Computed values

PBE gives wurtzite magnesium monoxide [P63mc] an energy relative to the rocksalt structure of 69.85 meV/atom.